Formula; Space group; Theory; Bulk modulus [GPa]
La2Pt4InSi3; #115; PET-MAD-S 1.6 (machine-learned potential); 120
ordered Sn0.25Si0.75S2; #5; MACE-MPA-0 (machine-learned potential); 24
LiCdBN2; #119; HSEsol; 88
ZnHg2Te3; Cmc21; Stillinger-Weber (force field); 45